Formula & Symmetry & Functional & Remark & Result \\
\hline
LaY5Mo2O12 & P1 & r2SCAN meta-GGA & doubtful & reciprocal of the direction-averaged inverse hole effective mass 4.498 m₀ \\
Cd4HgS3Se2 & Imm2 & GGA-PBEsol & - & reciprocal of the direction-averaged inverse hole effective mass 0.149 m₀; G_H 16.41 GPa; modulus of elasticity (Hill average) 44.92 GPa; isotropic Poisson ratio (VRH) 0.369; v_L (polycrystal) 3.705 km s⁻¹ \\
AlB2N2P & I-4m2 & MS2 & - & reciprocal of the direction-averaged inverse hole effective mass 0.438 m₀ \\
wolframite-type gallium orthotantalate & - & OFR2 & doubtful & reciprocal of the direction-averaged inverse hole effective mass 1.311 m₀ \\
InGaAlN3 & Cm & DFT-LDA & doubtful & reciprocal of the direction-averaged inverse hole effective mass 0.450 m₀ \\
Cs3RbTl2In2Te4 & Pm & HSE06 hybrid DFT & - & reciprocal of the direction-averaged inverse hole effective mass 0.933 m₀; E_mix (ref. Cs2TlInTe2 and Rb2TlInTe2, both Pm) -0.988 meV per atom \\
Sc2ZnGeN4 & I-4 & GGA-PBEsol & doubtful & reciprocal of the direction-averaged inverse hole effective mass 3.192 m₀ \\
AuAlI4 & I-4 & DFT-LDA & - & reciprocal of the direction-averaged inverse hole effective mass 0.550 m₀ \\
ZrAuGa & F-43m & r2SCAN+rVV10 & - & reciprocal of the direction-averaged inverse hole effective mass 0.557 m₀ \\
magnesium orthogermanate & P-3m1 & v2-sregTM & - & reciprocal of the direction-averaged inverse hole effective mass 7.684 m₀ \\
KZnAuSe2 & Cmme & optB88-vdW & doubtful & reciprocal of the direction-averaged inverse hole effective mass 0.415 m₀ \\
Ga7N3As4 & R3 & TASK & doubtful & reciprocal of the direction-averaged inverse hole effective mass 0.925 m₀ \\
In3Al2P5 & I-4m2 & DFT-LDA & - & reciprocal of the direction-averaged inverse hole effective mass 0.231 m₀ \\
CdHgZn4S4Se2 & Cm & r2SCAN meta-GGA & doubtful & reciprocal of the direction-averaged inverse hole effective mass 0.355 m₀ \\
CsLiCu2Br4 & I222 & PBEsol+D3(BJ) & - & reciprocal of the direction-averaged inverse hole effective mass 1.743 m₀ \\
CsKTl2O2 & Cm & r2SCAN meta-GGA & doubtful & reciprocal of the direction-averaged inverse hole effective mass 2.346 m₀ \\
CsAsS2 & R-3m & TASK & - & reciprocal of the direction-averaged inverse hole effective mass 0.767 m₀ \\
LuScTa2O8 & C2 & WC & - & reciprocal of the direction-averaged inverse hole effective mass 2.056 m₀ \\
Al6AsSb5 & Pmm2 & r2SCAN meta-GGA & - & reciprocal of the direction-averaged inverse hole effective mass 0.295 m₀ \\
Ga4GeP2Se & I-42m & r2SCAN meta-GGA & - & reciprocal of the direction-averaged inverse hole effective mass 0.197 m₀ \\
Hg2SiSe3S & P1 & GGA-PBEsol & - & reciprocal of the direction-averaged inverse hole effective mass 0.629 m₀; G_H 18.50 GPa; modulus of elasticity (Hill average) 47.20 GPa; max. Γ phonon freq. (computed cell) 473.1 cm^-1; E_mix (ref. Hg2SiS4 and Hg2SiSe4, both I-4) 1.936 meV per atom; isotropic Poisson ratio (VRH) 0.276 \\
RbSnInF6 & P1 & r2SCAN meta-GGA & doubtful & reciprocal of the direction-averaged inverse hole effective mass 3.129 m₀; G_H 11.35 GPa; modulus of elasticity (Hill average) 28.47 GPa; isotropic Poisson ratio (VRH) 0.254; v_L (polycrystal) 2.734 km s⁻¹ \\
K2LaBiSe4 & P2/m & vdW-DF3-opt1 & doubtful & reciprocal of the direction-averaged inverse hole effective mass 0.902 m₀ \\
Hf4PtS6Se4 & P3m1 & r2SCAN+D3(BJ)-ATM & - & reciprocal of the direction-averaged inverse hole effective mass 0.350 m₀ \\
yttrium orthoniobate & F-43m & GGA-PBEsol & doubtful & reciprocal of the direction-averaged inverse hole effective mass 2.223 m₀ \\
K2YBiSeS3 & Pm & HSE06 hybrid DFT & doubtful & reciprocal of the direction-averaged inverse hole effective mass 0.618 m₀ \\
As4Te4SeS & P2/m & r2SCAN+rVV10 & - & reciprocal of the direction-averaged inverse hole effective mass 0.292 m₀ \\
Pb2Zn2SSe3 & Pm & optPBE-vdW & - & reciprocal of the direction-averaged inverse hole effective mass 0.344 m₀ \\
InGaV2O8 & C2/m & r2SCAN meta-GGA & doubtful & reciprocal of the direction-averaged inverse hole effective mass 1.920 m₀ \\
CdHgZn2Se4 & Amm2 & MVS & - & reciprocal of the direction-averaged inverse hole effective mass 0.317 m₀ \\
HfZrRh2P2 & R3m & r2SCAN meta-GGA & - & reciprocal of the direction-averaged inverse hole effective mass 0.325 m₀ \\
CsRb3Br3I & Amm2 & WC & doubtful & reciprocal of the direction-averaged inverse hole effective mass 1.772 m₀ \\